Crystal & Symmetry & System & Functional & Cell length a [Å] & Lattice constant c [Å] & Mass density [g/cm3] & Average nearest-neighbor distance ⟨d$_{NN}$⟩ [Å] & Minimum first-shell coordination distance d$_{min}$ of I [Å] & Longest I–X distance (X = first-shell neighbor) [Å] \\
\hline
rhombohedral K2BaSnI6 & R3 & at 1 GPa & DFT-HSE06 & 8.611 & 21.73 & 3.912 & 3.233 & 3.154 & 3.563 \\